First-principles data

Crystal  Space group  System  Functional  Remark  Result
O vacancy near the interface of m-HfO2(001) on a-SiO2  -  0.7 Å into the monoclinic HfO2 from interface 1, total charge +1, reaction: H in the O vacancy → the vacancy + H on a nearby anion  DFT-r2SCAN  one path at one site in one model; not checked against measurements  forward energy barrier 3.57 eV
gaseous SnCl2(NMe3)  -  -  PBE0-D3(BJ)  -  Sn-Cl bond length (central atom to ligand) 2.417 Å; Sn-N bond length (central atom to ligand) 2.400 Å; central Sn atomic charge from intrinsic atomic orbitals 0.68 e; Bader partial charge on the Sn centre 1.19 e
PCl3 on H-terminated Si0.5Ge0.5(100)-(2×1), with one H per dimer atom  -  non-dissociative adsorption, θ = 0.82 nm⁻²  ωB97M-V//r2SCAN+rVV10  not checked against measurements; one random arrangement of the alloy  adsorbate binding energy E_b (more negative = stronger binding) -0.41 eV
amorphous In-Ga oxide (In:Ga = 1:2)  -  Ga atom (with a share of the trapped electrons; neighbours O at 1.84, 1.84 and 1.94 Å; nearest metal In at 2.70 Å; 3.44 Å from the defect) at interstitial H (charge -1; as a hydroxyl; nearest metals In at 2.6 Å, In at 2.8 Å, Ga at 2.9 Å, Ga at 3.0 Å and Ga at 3.4 Å)  LAK on r2SCAN geometries  such values missed their lab check; a learned potential made the glass; metals trap two of the electrons, and in HSE06 such forms are almost never as stable as charge +1  ⁷¹Ga C_Q 15.1 MHz; quadrupolar asymmetry 0.31
gaseous Al(EtCp)Me2  -  name: (ethylcyclopentadienyl)dimethylaluminium  B2GP-PLYP-D3(BJ)//ωB97X-D3(BJ)  not checked against measurements  vertical ionization energy 7.91 eV; adiabatic ionization energy 7.62 eV
beta-N4Si3  No. 176  rhodium-for-silicon substitution  DFT-HSE06  -  ZPL energy for hole capture by the -2 charge state 3.31 eV; Franck–Condon shift for hole capture at charge -2 0.75 eV; average vibrational quantum for hole capture by a center of charge -2 96 meV; lower bound on the electron–phonon coupling strength (Huang–Rhys S) for hole capture at defect charge -2 7.8; classical barrier for nonradiative hole capture in charge state -2 2.19 eV; PL peak position for radiative hole capture by the -2 charge state 2.56 eV
amorphous In-Ga-O with In:Ga = 3:1  -  O atom (bonded to 3 In; to 4 In without the defect; 2.81 Å from the defect) at an O vacancy holding one H (charge -1; as H on metal; the missing O was bonded to 1 In and 2 Ga; nearest metals Ga at 1.8 Å, In at 2.0 Å, Ga at 2.7 Å, Ga at 3.0 Å and Ga at 3.5 Å)  DFT-r2SCAN  not checked against measurements; a learned potential made the glass; it may ionize in a larger cell; metals trap two of the electrons, and in HSE06 such forms are almost never as stable as charge +1; without the cell's charged background, about 0.2 eV higher per unit of positive charge; with the core hole its sign may differ  initial-state O 1s core-level shift (CLS) from the mean O binding energy in the defect-free film -0.46 eV; initial-state chemical shift of the O 1s XPS binding energy from the same atom's defect-free value -0.24 eV
amorphous Al2O3 with 7.2 OH/nm²  -  reaction MoCl5 → MoCl4* + Cl* at a full inhibitor layer of iodoethane (bound by EtI + H* → C2H5* + HI; 4.5 per nm²), less one molecule per cell,, surface cell area 1.11 nm², p = 10 Pa  transition-state theory on optB88-vdW//r2SCAN+rVV10  not checked against measurements; a higher saddle may lie on the way; a product has no bond to the surface, and might desorb; a surface atom is drawn up, over an unknown barrier; an unconfirmed saddle; one patch of a glass that a learned potential made; other bonds change too; the slab has a lower form; with estimated vibrations  log k_b (base 10, backward reaction, s⁻¹) at 400 °C 2.2